O hopping along the Ir/TiN coincidence interface (Ir(111) ∥ TiN(111), N-terminated), matched at 16:13 surface cells, rotated by 13.9°, TiN strained by 0.8% and 0.8% by DFT-PBEsol (remark: the same calculation in r2SCAN missed its lab check; an idealized interface; metastable, as the host can rebuild around the defect; some host atoms leave their sites in the lowest form) => excess energy of O on an interstitial site over the most favorable O configuration there 0.00 eV